{"formula": "Hg5Re2O10", "sg": "P21/c", "xc": "G0W0 with spin-orbit coupling", "calculated band gap [eV]": 2.89}